DFT results

DFT-PBEsol run on (W + N)-doped rutile TiO₂ (8-f.u. cell, 1 Ti replaced with W, 2 O replaced with N), lowest arrangement found, stress-free, space group Cm, the ideal rutile cell's axes a ≤ b (remark: the same calculation in r2SCAN+rVV10 missed its lab check; the cell is polar, so this may be a frozen ferroelectric's response; undoped rutile TiO2 comes out much too soft) finished: frequency of the soft mode polarized along a = 44 cm⁻¹, frequency of the b-polarised soft phonon = 44 cm⁻¹, soft-mode frequency ωs in the c direction = 60 cm⁻¹, proportion of the ionic dielectric response along a arising from the soft phonon = 0.37, soft-mode fraction of the ionic dielectric tensor component ε_ion,bb = 0.37, soft-mode fraction of the ionic dielectric constant along c = 0.31
DFT-PBEsol run on Al-doped rutile TiO₂ with 2 Al replacing Ti and 1 O vacancy per 8 formula units, lowest arrangement found, (110) film clamped to the lattice of SnO2, space group P1, the ideal rutile cell's axes a ≤ b (remark: the same calculation in r2SCAN+rVV10 missed its lab check; the cell is polar, so this may be a frozen ferroelectric's response; r2SCAN+rVV10 missed a lab check of how strain shifts anatase's soft mode; undoped rutile TiO2 comes out much too soft) finished: frequency of the soft mode polarized along a = 87 cm⁻¹, frequency of the b-polarised soft phonon = 81 cm⁻¹, soft-mode frequency ωs in the c direction = 81 cm⁻¹, proportion of the ionic dielectric response along a arising from the soft phonon = 0.34, soft-mode fraction of the ionic dielectric tensor component ε_ion,bb = 0.13, soft-mode fraction of the ionic dielectric constant along c = 0.24
DFT-PBEsol run on perovskite-phase CaTiO₃ with 1 nitrogen and 1 fluorine co-substituted for oxygen in every 8 formula units, lowest arrangement found, stress-free, space group P1, pseudocubic axes a ≤ b ≤ c (remark: the same calculation in r2SCAN+rVV10 missed its lab check; functionals disagree on how polar it is; the cell is polar, so this may be a frozen ferroelectric's response) finished: frequency of the soft mode polarized along a = 136 cm⁻¹, frequency of the b-polarised soft phonon = 96 cm⁻¹, soft-mode frequency ωs in the c direction = 112 cm⁻¹, proportion of the ionic dielectric response along a arising from the soft phonon = 0.12, soft-mode fraction of the ionic dielectric tensor component ε_ion,bb = 0.38, soft-mode fraction of the ionic dielectric constant along c = 0.36
DFT (LDA) run on anatase TiO2 with 1 Al for Ti and 1 P for Ti in 16 formula units, lowest arrangement found, stress-free, space group P1, the ideal anatase cell's axes a ≤ b (remark: the same calculation in r2SCAN+rVV10 missed its lab check; the cell is polar, so this may be a frozen ferroelectric's response; one mode may be slightly unstable) finished: frequency of the soft mode polarized along a = 449 cm⁻¹, frequency of the b-polarised soft phonon = 252 cm⁻¹, soft-mode frequency ωs in the c direction = 355 cm⁻¹, proportion of the ionic dielectric response along a arising from the soft phonon = 0.14, soft-mode fraction of the ionic dielectric tensor component ε_ion,bb = 0.28, soft-mode fraction of the ionic dielectric constant along c = 0.34
r²SCAN+rVV10 run on TiO₂ (rutile phase, 8-f.u. supercell, 2 Ti replaced with Ce), one quasi-random cell, stress-free, space group P1, the ideal rutile cell's axes a ≤ b (remark: this method missed its lab check; the rutile cell is partly reconstructed; the cell is polar, so this may be a frozen ferroelectric's response; undoped rutile TiO2 comes out much too soft) finished: frequency of the soft mode polarized along a = 142 cm⁻¹, frequency of the b-polarised soft phonon = 58 cm⁻¹, soft-mode frequency ωs in the c direction = 180 cm⁻¹, proportion of the ionic dielectric response along a arising from the soft phonon = 0.23, soft-mode fraction of the ionic dielectric tensor component ε_ion,bb = 0.12, soft-mode fraction of the ionic dielectric constant along c = 0.21
r²SCAN+rVV10 run on rutile TiO2 with 2 Y for Ti and 1 O vacancy in 8 formula units, lowest arrangement found, (001) film at +2% biaxial strain, space group Imm2, the ideal rutile cell's axes a ≤ b (remark: this method missed its lab check; r2SCAN+rVV10 missed a lab check of how strain shifts anatase's soft mode; undoped rutile TiO2 comes out much too soft) finished: frequency of the soft mode polarized along a = 212 cm⁻¹, frequency of the b-polarised soft phonon = 212 cm⁻¹, soft-mode frequency ωs in the c direction = 135 cm⁻¹, proportion of the ionic dielectric response along a arising from the soft phonon = 0.54, soft-mode fraction of the ionic dielectric tensor component ε_ion,bb = 0.54, soft-mode fraction of the ionic dielectric constant along c = 0.22
DFT-PBEsol run on Ba-substituted Ruddlesden-Popper Sr₃Ti₂O₇ (2 Ba on Sr sites per 2 f.u.), lowest arrangement found, stress-free, space group I4/mmm, the ideal Ruddlesden-Popper cell's axes a ≤ b (remark: the same calculation in r2SCAN+rVV10 missed its lab check) finished: frequency of the soft mode polarized along a = 71 cm⁻¹, frequency of the b-polarised soft phonon = 71 cm⁻¹, soft-mode frequency ωs in the c direction = 200 cm⁻¹, proportion of the ionic dielectric response along a arising from the soft phonon = 0.50, soft-mode fraction of the ionic dielectric tensor component ε_ion,bb = 0.50, soft-mode fraction of the ionic dielectric constant along c = 0.29
DFT (LDA) run on rutile cell of 8 TiO₂ formula units with 1 Ti replaced with Al and 1 H inserted interstitially, lowest arrangement found, (110) film at -2% biaxial strain, space group P1, the ideal rutile cell's axes a ≤ b (remark: the same calculation in r2SCAN+rVV10 missed its lab check; the cell is polar, so this may be a frozen ferroelectric's response; r2SCAN+rVV10 missed a lab check of how strain shifts anatase's soft mode; undoped rutile TiO2 comes out much too soft) finished: frequency of the soft mode polarized along a = 151 cm⁻¹, frequency of the b-polarised soft phonon = 135 cm⁻¹, soft-mode frequency ωs in the c direction = 289 cm⁻¹, proportion of the ionic dielectric response along a arising from the soft phonon = 0.32, soft-mode fraction of the ionic dielectric tensor component ε_ion,bb = 0.11, soft-mode fraction of the ionic dielectric constant along c = 0.38
DFT (LDA) run on rutile-phase TiO₂ containing 1 Y and 1 Sb in place of Ti atoms per 8 formula units, lowest arrangement found, stress-free, space group C2, the ideal rutile cell's axes a ≤ b (remark: the same calculation in r2SCAN+rVV10 missed its lab check; functionals disagree on whether it's polar; the cell is polar, so this may be a frozen ferroelectric's response; undoped rutile TiO2 comes out much too soft) finished: frequency of the soft mode polarized along a = 214 cm⁻¹, frequency of the b-polarised soft phonon = 214 cm⁻¹, soft-mode frequency ωs in the c direction = 76 cm⁻¹, proportion of the ionic dielectric response along a arising from the soft phonon = 0.20, soft-mode fraction of the ionic dielectric tensor component ε_ion,bb = 0.20, soft-mode fraction of the ionic dielectric constant along c = 0.77
r²SCAN+rVV10 run on In-doped rutile TiO₂ with 2 In replacing Ti and 1 O vacancy per 12 formula units, lowest arrangement found, stress-free, space group Pm, the ideal rutile cell's axes a ≤ b (remark: this method missed its lab check; the rutile cell can't hold a distortion that may lower it; the cell is polar, so this may be a frozen ferroelectric's response; undoped rutile TiO2 comes out much too soft) finished: frequency of the soft mode polarized along a = 200 cm⁻¹, frequency of the b-polarised soft phonon = 200 cm⁻¹, soft-mode frequency ωs in the c direction = 73 cm⁻¹, proportion of the ionic dielectric response along a arising from the soft phonon = 0.15, soft-mode fraction of the ionic dielectric tensor component ε_ion,bb = 0.15, soft-mode fraction of the ionic dielectric constant along c = 0.32
DFT-PBEsol run on perovskite SrTiO3 with 1 Sc for Ti and 1 Ta for Ti in 8 formula units, lowest arrangement found, stress-free, space group P1, pseudocubic axes a ≤ b ≤ c (remark: the same calculation in r2SCAN+rVV10 missed its lab check; functionals give different space groups; the cell is polar, so this may be a frozen ferroelectric's response; omits the quantum motion that keeps real SrTiO3 non-polar) finished: frequency of the soft mode polarized along a = 38 cm⁻¹, frequency of the b-polarised soft phonon = 38 cm⁻¹, soft-mode frequency ωs in the c direction = 128 cm⁻¹, proportion of the ionic dielectric response along a arising from the soft phonon = 0.20, soft-mode fraction of the ionic dielectric tensor component ε_ion,bb = 0.18, soft-mode fraction of the ionic dielectric constant along c = 0.12
DFT (LDA) run on Ruddlesden-Popper Ca3Hf2O7, (001) film at +2% biaxial strain, space group Cmc21, the ideal Ruddlesden-Popper cell's axes a ≤ b (remark: the same calculation in r2SCAN+rVV10 missed its lab check; r2SCAN+rVV10 missed a lab check of how strain shifts anatase's soft mode) finished: frequency of the soft mode polarized along a = 153 cm⁻¹, frequency of the b-polarised soft phonon = 153 cm⁻¹, soft-mode frequency ωs in the c direction = 119 cm⁻¹, proportion of the ionic dielectric response along a arising from the soft phonon = 0.11, soft-mode fraction of the ionic dielectric tensor component ε_ion,bb = 0.11, soft-mode fraction of the ionic dielectric constant along c = 0.15
DFT-PBEsol run on BaTiO₃ (perovskite, 8 f.u. cell, 6 Zr in place of Ti), one quasi-random cell, stress-free, space group Cmc21, pseudocubic axes a ≤ b ≤ c (remark: the same calculation in r2SCAN+rVV10 missed its lab check; the cell is polar, so this may be a frozen ferroelectric's response) finished: frequency of the soft mode polarized along a = 78 cm⁻¹, frequency of the b-polarised soft phonon = 78 cm⁻¹, soft-mode frequency ωs in the c direction = 106 cm⁻¹, proportion of the ionic dielectric response along a arising from the soft phonon = 0.13, soft-mode fraction of the ionic dielectric tensor component ε_ion,bb = 0.13, soft-mode fraction of the ionic dielectric constant along c = 0.12
DFT (LDA) run on coherent rutile TiO₂/SnO₂ multilayer with periodic (001) stacking, 1 and 1 cation planes in turn, stress-free, space group Cmm2, the ideal rutile cell's axes a ≤ b (remark: the same calculation in r2SCAN+rVV10 missed its lab check; the cell is polar, so this may be a frozen ferroelectric's response; undoped rutile TiO2 comes out much too soft) finished: frequency of the soft mode polarized along a = 237 cm⁻¹, frequency of the b-polarised soft phonon = 237 cm⁻¹, soft-mode frequency ωs in the c direction = 108 cm⁻¹, proportion of the ionic dielectric response along a arising from the soft phonon = 0.32, soft-mode fraction of the ionic dielectric tensor component ε_ion,bb = 0.32, soft-mode fraction of the ionic dielectric constant along c = 0.71
DFT-PBEsol run on anatase-type TiO₂, (112) film at -0.5% biaxial strain, space group C2/c, the ideal anatase cell's axes a ≤ b (remark: the same calculation in r2SCAN+rVV10 missed its lab check; r2SCAN+rVV10 missed a lab check of how strain shifts anatase's soft mode) finished: frequency of the soft mode polarized along a = 225 cm⁻¹, frequency of the b-polarised soft phonon = 225 cm⁻¹, soft-mode frequency ωs in the c direction = 329 cm⁻¹, proportion of the ionic dielectric response along a arising from the soft phonon = 0.42, soft-mode fraction of the ionic dielectric tensor component ε_ion,bb = 0.42, soft-mode fraction of the ionic dielectric constant along c = 1
DFT-PBEsol run on perovskite SrHfO3 with 2 Nb for Hf and 1 Sr vacancy in 8 formula units, lowest arrangement found, stress-free, space group P1, pseudocubic axes a ≤ b ≤ c (remark: the same calculation in r2SCAN+rVV10 missed its lab check; the cell is polar, so this may be a frozen ferroelectric's response) finished: frequency of the soft mode polarized along a = 169 cm⁻¹, frequency of the b-polarised soft phonon = 89 cm⁻¹, soft-mode frequency ωs in the c direction = 196 cm⁻¹, proportion of the ionic dielectric response along a arising from the soft phonon = 0.11, soft-mode fraction of the ionic dielectric tensor component ε_ion,bb = 0.12, soft-mode fraction of the ionic dielectric constant along c = 0.09
DFT-PBEsol run on SrZrO₃ perovskite, (001) film at -1% biaxial strain, space group P21/m, pseudocubic axes a ≤ b (remark: the same calculation in r2SCAN+rVV10 missed its lab check; r2SCAN+rVV10 missed a lab check of how strain shifts anatase's soft mode) finished: frequency of the soft mode polarized along a = 147 cm⁻¹, frequency of the b-polarised soft phonon = 115 cm⁻¹, soft-mode frequency ωs in the c direction = 147 cm⁻¹, proportion of the ionic dielectric response along a arising from the soft phonon = 0.18, soft-mode fraction of the ionic dielectric tensor component ε_ion,bb = 0.19, soft-mode fraction of the ionic dielectric constant along c = 0.13
r²SCAN+rVV10 run on anatase TiO2 with 1 Mg for Ti and 2 F for O in 8 formula units, lowest arrangement found, stress-free, space group Cm, the ideal anatase cell's axes a ≤ b (remark: this method missed its lab check) finished: frequency of the soft mode polarized along a = 148 cm⁻¹, frequency of the b-polarised soft phonon = 259 cm⁻¹, soft-mode frequency ωs in the c direction = 307 cm⁻¹, proportion of the ionic dielectric response along a arising from the soft phonon = 0.23, soft-mode fraction of the ionic dielectric tensor component ε_ion,bb = 0.42, soft-mode fraction of the ionic dielectric constant along c = 0.20
r²SCAN+rVV10 run on perovskite BaZrO3, (110) film at +2% biaxial strain, space group Ibam, pseudocubic axes a ≤ b (remark: this method missed its lab check; r2SCAN+rVV10 missed a lab check of how strain shifts anatase's soft mode) finished: frequency of the soft mode polarized along a = 91 cm⁻¹, frequency of the b-polarised soft phonon = 91 cm⁻¹, soft-mode frequency ωs in the c direction = 94 cm⁻¹, proportion of the ionic dielectric response along a arising from the soft phonon = 0.34, soft-mode fraction of the ionic dielectric tensor component ε_ion,bb = 0.34, soft-mode fraction of the ionic dielectric constant along c = 0.69
DFT-PBEsol run on rutile phase of TiO₂, (101) film strained 50% of the way to the lattice of WO2, space group P1, the ideal rutile cell's axes (remark: the same calculation in r2SCAN+rVV10 missed its lab check; r2SCAN+rVV10 missed a lab check of how strain shifts anatase's soft mode; undoped rutile TiO2 comes out much too soft) finished: frequency of the soft mode polarized along a = 95 cm⁻¹, frequency of the b-polarised soft phonon = 85 cm⁻¹, soft-mode frequency ωs in the c direction = 95 cm⁻¹, proportion of the ionic dielectric response along a arising from the soft phonon = 0.43, soft-mode fraction of the ionic dielectric tensor component ε_ion,bb = 0.11, soft-mode fraction of the ionic dielectric constant along c = 0.68
DFT-PBEsol run on perovskite-phase CaTiO₃ with 1 scandium and 1 tantalum co-substituted for titanium in every 8 formula units, lowest arrangement found, stress-free, space group P1, pseudocubic axes a ≤ b ≤ c (remark: the same calculation in r2SCAN+rVV10 missed its lab check; the cell is polar, so this may be a frozen ferroelectric's response) finished: frequency of the soft mode polarized along a = 51 cm⁻¹, frequency of the b-polarised soft phonon = 51 cm⁻¹, soft-mode frequency ωs in the c direction = 70 cm⁻¹, proportion of the ionic dielectric response along a arising from the soft phonon = 0.18, soft-mode fraction of the ionic dielectric tensor component ε_ion,bb = 0.49, soft-mode fraction of the ionic dielectric constant along c = 0.39
r²SCAN+rVV10 run on SrTiO₃ (perovskite, 4 f.u. cell, 3 Ba in place of Sr), lowest arrangement found, (001) film at -1% biaxial strain, space group Pm, pseudocubic axes a ≤ b (remark: this method missed its lab check; functionals give different space groups; for one orientation of the dopants; the cell is polar, so this may be a frozen ferroelectric's response; r2SCAN+rVV10 missed a lab check of how strain shifts anatase's soft mode; omits the quantum motion that keeps real SrTiO3 non-polar) finished: frequency of the soft mode polarized along a = 79 cm⁻¹, frequency of the b-polarised soft phonon = 79 cm⁻¹, soft-mode frequency ωs in the c direction = 93 cm⁻¹, proportion of the ionic dielectric response along a arising from the soft phonon = 0.55, soft-mode fraction of the ionic dielectric tensor component ε_ion,bb = 0.55, soft-mode fraction of the ionic dielectric constant along c = 0.10
DFT (LDA) run on perovskite SmAlO3, stress-free, space group Pnma, pseudocubic axes a ≤ b ≤ c (remark: the same calculation in r2SCAN+rVV10 missed its lab check) finished: frequency of the soft mode polarized along a = 212 cm⁻¹, frequency of the b-polarised soft phonon = 202 cm⁻¹, soft-mode frequency ωs in the c direction = 202 cm⁻¹, proportion of the ionic dielectric response along a arising from the soft phonon = 0.65, soft-mode fraction of the ionic dielectric tensor component ε_ion,bb = 0.35, soft-mode fraction of the ionic dielectric constant along c = 0.35
DFT (LDA) run on TiO₂ (rutile phase, 8-f.u. supercell, 1 Ti replaced with Zr), (110) film at 0% biaxial strain, space group C2/m, the ideal rutile cell's axes a ≤ b (remark: the same calculation in r2SCAN+rVV10 missed its lab check; for one orientation of the dopants; r2SCAN+rVV10 missed a lab check of how strain shifts anatase's soft mode; undoped rutile TiO2 comes out much too soft) finished: frequency of the soft mode polarized along a = 51 cm⁻¹, frequency of the b-polarised soft phonon = 51 cm⁻¹, soft-mode frequency ωs in the c direction = 86 cm⁻¹, proportion of the ionic dielectric response along a arising from the soft phonon = 0.30, soft-mode fraction of the ionic dielectric tensor component ε_ion,bb = 0.30, soft-mode fraction of the ionic dielectric constant along c = 0.51
DFT-PBEsol run on Ga-doped rutile TiO₂ with 2 Ga replacing Ti and 1 O vacancy per 8 formula units, lowest arrangement found, (101) film clamped to the lattice of MoO2, space group P1, the ideal rutile cell's axes (remark: the same calculation in r2SCAN+rVV10 missed its lab check; for one orientation of the dopants; r2SCAN+rVV10 missed a lab check of how strain shifts anatase's soft mode; undoped rutile TiO2 comes out much too soft) finished: frequency of the soft mode polarized along a = 85 cm⁻¹, frequency of the b-polarised soft phonon = 71 cm⁻¹, soft-mode frequency ωs in the c direction = 125 cm⁻¹, proportion of the ionic dielectric response along a arising from the soft phonon = 0.14, soft-mode fraction of the ionic dielectric tensor component ε_ion,bb = 0.34, soft-mode fraction of the ionic dielectric constant along c = 0.33
DFT (LDA) run on anatase TiO2 with 1 Sc for Ti and 1 V for Ti in 8 formula units, lowest arrangement found, stress-free, space group P-42m, the ideal anatase cell's axes a ≤ b (remark: the same calculation in r2SCAN+rVV10 missed its lab check) finished: frequency of the soft mode polarized along a = 194 cm⁻¹, frequency of the b-polarised soft phonon = 194 cm⁻¹, soft-mode frequency ωs in the c direction = 312 cm⁻¹, proportion of the ionic dielectric response along a arising from the soft phonon = 0.13, soft-mode fraction of the ionic dielectric tensor component ε_ion,bb = 0.13, soft-mode fraction of the ionic dielectric constant along c = 0.58
r²SCAN+rVV10 run on Be-substituted rocksalt MgO (2 Be_Mg per 16-f.u. cell), one quasi-random cell, (111) film at 0% biaxial strain, space group Cm, pseudocubic axes a ≤ b ≤ c (remark: this method missed its lab check; r2SCAN+rVV10 missed a lab check of how strain shifts anatase's soft mode) finished: frequency of the soft mode polarized along a = 459 cm⁻¹, frequency of the b-polarised soft phonon = 459 cm⁻¹, soft-mode frequency ωs in the c direction = 409 cm⁻¹, proportion of the ionic dielectric response along a arising from the soft phonon = 0.13, soft-mode fraction of the ionic dielectric tensor component ε_ion,bb = 0.12, soft-mode fraction of the ionic dielectric constant along c = 0.37
DFT-PBEsol run on SrTiO₃ perovskite, (111) film at +1% biaxial strain, space group P1, pseudocubic axes a ≤ b ≤ c (remark: the same calculation in r2SCAN+rVV10 missed its lab check; functionals disagree on how polar it is; the cell is polar, so this may be a frozen ferroelectric's response; r2SCAN+rVV10 missed a lab check of how strain shifts anatase's soft mode; omits the quantum motion that keeps real SrTiO3 non-polar) finished: frequency of the soft mode polarized along a = 29 cm⁻¹, frequency of the b-polarised soft phonon = 29 cm⁻¹, soft-mode frequency ωs in the c direction = 29 cm⁻¹, proportion of the ionic dielectric response along a arising from the soft phonon = 0.16, soft-mode fraction of the ionic dielectric tensor component ε_ion,bb = 0.19, soft-mode fraction of the ionic dielectric constant along c = 0.30
DFT (LDA) run on anatase-type TiO₂–GeO₂ superlattice with (001) stacking, 1 and 1 cation planes in turn, stress-free, space group I-4m2, the ideal anatase cell's axes a ≤ b (remark: the same calculation in r2SCAN+rVV10 missed its lab check) finished: frequency of the soft mode polarized along a = 315 cm⁻¹, frequency of the b-polarised soft phonon = 315 cm⁻¹, soft-mode frequency ωs in the c direction = 397 cm⁻¹, proportion of the ionic dielectric response along a arising from the soft phonon = 0.25, soft-mode fraction of the ionic dielectric tensor component ε_ion,bb = 0.25, soft-mode fraction of the ionic dielectric constant along c = 0.11
DFT (LDA) run on CaTiO₃ (perovskite, 8 f.u. cell, 7 Sn in place of Ti), one quasi-random cell, stress-free, space group P-1, pseudocubic axes a ≤ b ≤ c (remark: the same calculation in r2SCAN+rVV10 missed its lab check) finished: frequency of the soft mode polarized along a = 112 cm⁻¹, frequency of the b-polarised soft phonon = 298 cm⁻¹, soft-mode frequency ωs in the c direction = 298 cm⁻¹, proportion of the ionic dielectric response along a arising from the soft phonon = 0.33, soft-mode fraction of the ionic dielectric tensor component ε_ion,bb = 0.20, soft-mode fraction of the ionic dielectric constant along c = 0.17
r²SCAN+rVV10 run on coherent rutile TiO₂/SiO₂ multilayer with periodic (001) stacking, 5 and 1 cation planes in turn, stress-free, space group C2/m, the ideal rutile cell's axes a ≤ b (remark: this method missed its lab check; undoped rutile TiO2 comes out much too soft) finished: frequency of the soft mode polarized along a = 99 cm⁻¹, frequency of the b-polarised soft phonon = 99 cm⁻¹, soft-mode frequency ωs in the c direction = 129 cm⁻¹, proportion of the ionic dielectric response along a arising from the soft phonon = 0.11, soft-mode fraction of the ionic dielectric tensor component ε_ion,bb = 0.11, soft-mode fraction of the ionic dielectric constant along c = 0.57
DFT-PBEsol run on Lu-doped rutile TiO₂ with 2 Lu replacing Ti and 1 O vacancy per 16 formula units, lowest arrangement found, stress-free, space group P1, the ideal rutile cell's axes a ≤ b (remark: the same calculation in r2SCAN+rVV10 missed its lab check; the rutile cell can't hold a distortion that may lower it; the cell is polar, so this may be a frozen ferroelectric's response; undoped rutile TiO2 comes out much too soft) finished: frequency of the soft mode polarized along a = 190 cm⁻¹, frequency of the b-polarised soft phonon = 190 cm⁻¹, soft-mode frequency ωs in the c direction = 51 cm⁻¹, proportion of the ionic dielectric response along a arising from the soft phonon = 0.18, soft-mode fraction of the ionic dielectric tensor component ε_ion,bb = 0.15, soft-mode fraction of the ionic dielectric constant along c = 0.55